Computed values

According to r2SCAN+rVV10, a single Ir adatom on suspended graphene containing a triple vacancy (remark: this method missed its lab check) has an E_sheet + E_free atom − E_sheet+atom at the most stable site of 9.69 eV, a lowest-energy-site energy with respect to bulk iridium of -2.11 eV and an energy at the global minimum site vs. adatom on the pristine sheet of -8.50 eV. At the RPBE on rescaled r2SCAN geometries level, the B-F pair (interstitial B and F on Cu's site) in Cu (Fm-3m) (108-site supercell) (remark: not checked against measurements; the lone B has another site of nearly the same energy; the interaction reaches far, so further shells and periodic images may matter) shows an E_bind for the most energetically favourable geometry found (positive if bound) of 0.829 eV. According to RPBE on r2SCAN+rVV10 geometries, one Na atom on free-standing monolayer 1H-MoTe2 with one Mo vacancy (remark: the same calculation in r2SCAN+rVV10 missed its lab check) has an E_sheet + E_free atom − E_sheet+atom at the most stable site of 1.55 eV, a transition-state energy for penetration relative to the free atom of -0.19 eV, an energy at the global minimum site vs. adatom on the pristine sheet of -1.02 eV and an energy of the penetration transition state referenced to the adatom on the pristine sheet of 0.34 eV. According to rev-vdW-DF2 on r2SCAN+rVV10 geometries, one Mo adatom on free-standing monolayer h-BN with a four-atom hole (one N and its three neighbours) whose 6 rim atoms each carry one H (remark: the same calculation in r2SCAN+rVV10 missed its lab check; a lower state that displaces an atom of the sheet isn't counted) has an E_sheet + E_free atom − E_sheet+atom at the most stable site of 0.33 eV and an energy at the global minimum site vs. adatom on the pristine sheet of -0.07 eV. According to RPBE on r2SCAN+rVV10 geometries, one V atom on free-standing monolayer 1T-SnS2 with one S vacancy in the upper face (remark: the same calculation in r2SCAN+rVV10 missed its lab check) has an E_sheet + E_free atom − E_sheet+atom at the most stable site of 6.12 eV, a transition-state energy for penetration relative to the free atom of -3.34 eV, an energy at the global minimum site vs. adatom on the pristine sheet of -1.79 eV and an energy of the penetration transition state referenced to the adatom on the pristine sheet of 0.98 eV. According to RPBE on r2SCAN+rVV10 geometries, Ca adatom on freestanding N-doped divacancy graphene with 4 N atoms substituted at the vacancy edge (remark: the same calculation in r2SCAN+rVV10 missed its lab check) has an E_sheet + E_free atom − E_sheet+atom at the most stable site of 5.32 eV, a transition-state energy for penetration relative to the free atom of -3.30 eV, an energy at the global minimum site vs. adatom on the pristine sheet of -4.97 eV and an energy of the penetration transition state referenced to the adatom on the pristine sheet of -2.94 eV. According to RPBE on r2SCAN+rVV10 geometries, Ti adatom on freestanding N-doped divacancy graphene with 4 N atoms substituted at the vacancy edge (remark: the same calculation in r2SCAN+rVV10 missed its lab check) has an E_sheet + E_free atom − E_sheet+atom at the most stable site of 7.42 eV, a transition-state energy for penetration relative to the free atom of -6.85 eV, an energy at the global minimum site vs. adatom on the pristine sheet of -6.29 eV and an energy of the penetration transition state referenced to the adatom on the pristine sheet of -5.73 eV. At the RPBE on r2SCAN+rVV10 geometries level, one Bi atom on free-standing monolayer 1H-WSe2 with one W vacancy (remark: the same calculation in r2SCAN+rVV10 missed its lab check) shows an E_sheet + E_free atom − E_sheet+atom at the most stable site of 1.98 eV, a transition-state energy for penetration relative to the free atom of 0.24 eV, an energy at the global minimum site vs. adatom on the pristine sheet of -2.04 eV and an energy of the penetration transition state referenced to the adatom on the pristine sheet of 0.18 eV. At the rev-vdW-DF2 on r2SCAN+rVV10 geometries level, one Sb atom on free-standing monolayer InSe with one Se vacancy in the upper face (remark: the same calculation in r2SCAN+rVV10 missed its lab check; may not be converged) shows an E_sheet + E_free atom − E_sheet+atom at the most stable site of 2.69 eV, a transition-state energy for penetration relative to the free atom of -0.06 eV, an energy at the global minimum site vs. adatom on the pristine sheet of -2.38 eV and an energy of the penetration transition state referenced to the adatom on the pristine sheet of 0.26 eV. At the HSE06+rVV10 on r2SCAN+rVV10 geometries level, a single Al atom on unsupported monolayer hexagonal BN with one B vacancy at 2% equibiaxial tensile strain (remark: the same calculation in r2SCAN+rVV10 missed its lab check) shows an E_sheet + E_free atom − E_sheet+atom at the most stable site of 11.75 eV and an energy at the global minimum site vs. adatom on the pristine sheet of -11.41 eV. At the RPBE on rev-vdW-DF2 geometries level, one Cs atom on free-standing monolayer 1H-TaS2 with two S vacancies, one in each face and as close as they can be (remark: the same calculation in r2SCAN+rVV10 missed its lab check) shows an E_sheet + E_free atom − E_sheet+atom at the most stable site of 2.96 eV, a transition-state energy for penetration relative to the free atom of 2.68 eV, an energy at the global minimum site vs. adatom on the pristine sheet of 0.17 eV and an energy of the penetration transition state referenced to the adatom on the pristine sheet of 5.81 eV. According to RPBE on r2SCAN+rVV10 geometries, one Pb atom on free-standing graphene with a six-atom hole (one ring) whose 6 rim atoms are replaced by N (remark: the same calculation in r2SCAN+rVV10 missed its lab check) has an E_sheet + E_free atom − E_sheet+atom at the most stable site of 3.98 eV and an energy at the global minimum site vs. adatom on the pristine sheet of -4.01 eV. According to HSE06+rVV10 on r2SCAN+rVV10 geometries, a single Pb adatom on free-standing monolayer h-BN with an H-terminated six-atom ring vacancy (6 rim atoms, one H each) (remark: the same calculation in r2SCAN+rVV10 missed its lab check) has an E_sheet + E_free atom − E_sheet+atom at the most stable site of 0.60 eV, a transition-state energy for penetration relative to the free atom of 0.74 eV, an energy at the global minimum site vs. adatom on the pristine sheet of -0.09 eV and an energy of the penetration transition state referenced to the adatom on the pristine sheet of 1.25 eV. According to r2SCAN+rVV10, single Pd atom on freestanding graphene containing a C monovacancy at 4% biaxial tension (remark: this method missed its lab check) has an E_sheet + E_free atom − E_sheet+atom at the most stable site of 6.43 eV, a lowest-energy-site energy with respect to bulk palladium of -1.99 eV and an energy at the global minimum site vs. adatom on the pristine sheet of -4.64 eV. According to RPBE on r2SCAN+rVV10 geometries, single Pd atom on free-standing ML 1T-HfSe2 with a top-bottom Se vacancy pair at the shortest possible separation (remark: the same calculation in r2SCAN+rVV10 missed its lab check; the empty opening is metastable) has an E_sheet + E_free atom − E_sheet+atom at the most stable site of 4.18 eV, a transition-state energy for penetration relative to the free atom of -3.09 eV, an energy at the global minimum site vs. adatom on the pristine sheet of -1.71 eV and an energy of the penetration transition state referenced to the adatom on the pristine sheet of -0.62 eV. According to RPBE on r2SCAN+rVV10 geometries, one Ta atom on free-standing monolayer GaSe with one Se vacancy in the upper face (remark: the same calculation in r2SCAN+rVV10 missed its lab check; the atom pulls one of the sheet's from its place) has an E_sheet + E_free atom − E_sheet+atom at the most stable site of 5.83 eV, a transition-state energy for penetration relative to the free atom of -3.86 eV, an energy at the global minimum site vs. adatom on the pristine sheet of -4.93 eV and an energy of the penetration transition state referenced to the adatom on the pristine sheet of -2.96 eV.